Crystal; Symmetry; Functional; Result
Ba2Hf3Se8; C2/m, #12; r2SCAN+rVV10; "electron mass (along b) 0.35 m_e; electron mass (at 14° from a) 2.2 m_e; electron mass (at 14° from the normal to the ab plane) 2.8 m_e"
YAlO3 (yttrium monoaluminate); R-3c, #167; DFT-r2SCAN; "electron mass (in the ab plane) 1.3 m_e; electron mass (along c) 1.2 m_e"
K2Pt(NO2)4Br2; P21/c; DFT-r2SCAN; "electron mass (at 7° from the normal to the bc plane) 3.3 m_e; electron mass (at 7° from c) 6.0 m_e; electron mass (along b) 7.7 m_e"
CsTlPbF6; P312, #149; DFT-r2SCAN; "electron mass (in the ab plane) 7.5 m_e; electron mass (along c) 7.0 m_e"
NaYGe2Br8; P-1, #2; r2SCAN+rVV10; "electron mass (along [1−10]) 0.22 m_e; electron mass (at 13° from [110]) 3.2 m_e; electron mass (at 12° from c) 9.1 m_e"
BaSnSiSe4; P21/m; r2SCAN+rVV10; "electron mass (at 11° from a) 0.22 m_e; electron mass (along b) 0.72 m_e; electron mass (at 11° from the normal to the ab plane) 1.6 m_e"
Li2PbPaBr8; P-1, #2; r2SCAN+rVV10; "electron mass (at 9° from [01−1]) 15 m_e; electron mass (at 14° from a) 47 m_e"
EuBi2O4I; P4/mmm, #123; DFT-r2SCAN; "electron mass (in the ab plane) 16 m_e; electron mass (along c) 35 m_e"
Ba2PAt; R-3m, #166; r2SCAN+rVV10; "electron mass (in the ab plane) 0.45 m_e; electron mass (along c) 0.53 m_e"
Cu2MgV2O8; P2_1/c, #14; DFT-r2SCAN; "electron mass (at 17° from [10−1]) 18 m_e; electron mass (along b) 21 m_e"
ZnSb2; P2_1/c, #14; r2SCAN+rVV10; "electron mass (at 9° from c) 0.12 m_e; electron mass (at 9° from the normal to the bc plane) 0.28 m_e; electron mass (along b) 0.36 m_e"
NaBiWO4(SeO4); I-4; DFT-r2SCAN; "electron mass (in the ab plane) 0.96 m_e; electron mass (along c) 7.3 m_e"
Rb6Au2H3Br; C2/m, #12; r2SCAN+rVV10; "electron mass (at 2° from c) 0.39 m_e; electron mass (along b) 0.69 m_e; electron mass (at 2° from the normal to the bc plane) 1.9 m_e"
K3UCl6; P21/c; r2SCAN+U; "electron mass (at 13° from the normal to the ab plane) 36 m_e; electron mass (along b) 46 m_e; electron mass (at 13° from a) 50 m_e"
KMnAs; P4/nmm, #129; r2SCAN+rVV10; "electron mass (in the ab plane) 1.4 m_e; electron mass (along c) 1.3 m_e"
Ba2Ge; Pnma, #62; DFT-r2SCAN; "electron mass (along b) 0.23 m_e; electron mass (along a) 0.31 m_e; electron mass (along c) 0.75 m_e"
Rb2Tl2Se2S; C2/m, #12; r2SCAN+rVV10; "electron mass (at 7° from the normal to the bc plane) 0.17 m_e; electron mass (along b) 0.27 m_e; electron mass (at 7° from c) 1.8 m_e"
La11V12O36; P1, #1; r2SCAN+U; electron mass (along a) 1.7 m_e
Ba3CdRuO6; R-3c; DFT-r2SCAN; "electron mass (in the ab plane) 3.4 m_e; electron mass (along c) 1.1 m_e"
RbK3Na2Br6; C2/m, #12; r2SCAN+rVV10; "electron mass (at 15° from the normal to the ab plane) 0.37 m_e; electron mass (across that direction) 0.38 m_e"
BaAgTaS4; P21/m; r2SCAN+rVV10; "electron mass (along b) 1.7 m_e; electron mass (at 3° from [101]) 2.1 m_e; electron mass (at 22° from a) 4.0 m_e"
Na5AgAs2; P6_3/mmc, #194; r2SCAN+rVV10; "electron mass (in the ab plane) 0.26 m_e; electron mass (along c) 0.17 m_e"
K2CaMgSb2; P-4m2, #115; r2SCAN+rVV10; "electron mass (in the ab plane) 0.19 m_e; electron mass (along c) 0.29 m_e"
Bi3SeBr7; P3m1, #156; r2SCAN+rVV10; "electron mass (in the ab plane) 0.32 m_e; electron mass (along c) 4.4 m_e"